Calculated properties

rev-vdW-DF2 predicts that LaRuGe₃ (space group I4mm, No. 107) has a density of states within about 0.4 eV of the Fermi level of 0.404 states/eV per atom.
PBEsol gives the (110) surface of EuCrO4 (space group I41/amd) (7.7 Å film) a net moment of 1.17 μB/atom.
OFR2 predicts that a neutral In self-interstitial in InYAl₂N₄ (space group P3m1, No. 156) (+3% biaxial epitaxial strain on (0001) (ordered-phase indexing), 32-atom simulation cell, elemental phases as reference) (remark: doubtful: it includes the strain energy of another functional's geometry) has a defect formation energy of 4.02 eV.
mBEEF predicts that SrLa₂ (space group P-3m1, No. 164) has a density of states within about 0.2 eV of the Fermi level of 1.401 states/eV per atom and a mean Fermi velocity of 2.364 10⁵ m/s.
HSE06 predicts that a neutral vacancy on the C sublattice (site 1 of 2) in W₄Mo₂C₃ (space group Cm, No. 8) (27-atom supercell, referenced to the pure elements) (remark: doubtful: it includes the strain energy of another functional's geometry) has a defect formation energy of 0.78 eV.
SevenNet-l3i5+D3(BJ) (machine-learned potential) gives In₂SeS₄ (space group C2/m, No. 12) a bulk modulus of 19 GPa.
r2SCAN predicts that MgMnPd₆ (space group I4mm, No. 107) (remark: doubtful: it includes the strain energy of another functional's geometry) has an energy of formation of -0.42 eV/atom.
PBEsol predicts that Hf₄C₂AsSe (space group P-6m2, No. 187) has a bulk modulus of 179 GPa.
PBEsol gives a neutral P vacancy in In2PAs (space group P3m1) (36-atom cell) a calculated gap between filled and empty levels of 0.000 eV.
HSE06 predicts that Ni₂AuSn₄ (space group R-3m, No. 166) has a calculated band gap of 0.00 eV.
mBEEF gives ZrNb5N6 (space group R32) a density of states within about 0.4 eV of the Fermi level of 0.287 states/eV per atom.
r2SCAN gives Cu₈Pt₃ (space group C2/m, No. 12) a density of 13.04 g/cm³, a mean distance to the nearest neighbour of 2.591 Å, a lattice constant a of 8.204 Å, a lattice constant b of 3.718 Å, a lattice constant c of 9.482 Å and a β of the conventional cell of 105.6 °.
PET-OMAD-S (machine-learned potential) gives a SnS(100) slab (space group I4/m, No. 87) (16.6-Å-thick slab) a surface energy of 0.11 J/m2.
HSE06 predicts that SrMg₃Hf₂Zr₂Sb₈ (space group C2/m, No. 12) (remark: doubtful: it includes the strain energy of another functional's geometry) has an energy of mixing from Mg2HfZrSb4 and Sr2HfZrSb4 in the P2/m structure of 29.13 meV/atom.
MACE-MPA-0+D3(BJ) (machine-learned potential) gives Al₃PAs₂ (space group Imm2, No. 44) a volume of 21.8 Å³/atom.
PBEsol gives Ti substituting for Mo in MgMo2Si2 (space group P4/mbm) (1 in 12) a density of states within about 0.4 eV of the Fermi level of 0.281 states/eV per atom.
r2SCAN+SOC predicts that WSnF₅ (space group C2/c, No. 15) has a volume of 15.3 Å³/atom.
LDA predicts that Sn substituting for B in KBH4 (space group P42/nmc) (1 in 8) (remark: doubtful: the moment doesn't fit the electron count, so bands are partly filled on this k-mesh) has a net spin moment of the cell of 0.880 μB and a largest spin moment on one atom of 0.251 μB.
vdW-DF3-opt2 predicts that Nb₂Pd₉Bi (space group P4/mmm, No. 123) has a density of states within about 0.4 eV of the Fermi level of 0.739 states/eV per atom.
LDA predicts that a MgCN₂(11-20) slab (space group R-3m, No. 166) (8.2-Å-thick slab) has an electron affinity of 2.16 eV.
r2SCAN gives the (11-20) surface of MgYPd4Sn2 (space group R-3m) (6.9 Å film) a surface energy of 1.06 J/m2.
LDA gives an AgCu₄Zn₅(101) slab (space group P4/mmm, No. 123) (11.2-Å-thick slab) (remark: doubtful: it includes the strain energy of another functional's geometry) a surface energy of 1.66 J/m2.
HSE06 predicts that a Bi-for-Te substitution (site 1 of 3) in a sheet of WMoSeTe₃ (substituted fraction x = 1/18) (remark: doubtful: the k-mesh, or the interpolation on it, may be too coarse) has a calculated widest gap near the Fermi level of 1.361 eV.
r2SCAN predicts that a neutral C interstitial in Sc₂HfB₆ (space group P6/mmm, No. 191) (27-atom supercell, referenced to the pure elements) has a defect formation energy of 3.44 eV.